{"formula": "rubidium sodium rhodium fluoride Rb2NaRhF6", "sg": "No. 225", "case": "(110) face, 12.0 Å thick film", "xc": "HSE06", "ionization potential [eV]": 6.5}
{"formula": "Ca3Ga2Ge4", "sg": "C2/m", "case": "(010) surface, 4.1 Å film", "xc": "LDA", "ionization potential [eV]": 3.8}
{"formula": "magnesium telluride MgTe", "sg": "No. 59", "case": "(010) face, 14.0 Å thick film", "xc": "HISS+SOC", "ionization potential [eV]": 6.4}
{"formula": "CeSiO4", "sg": "I41/amd", "case": "(100) surface, 10.5 Å film", "xc": "HSE06", "ionization potential [eV]": 8.1}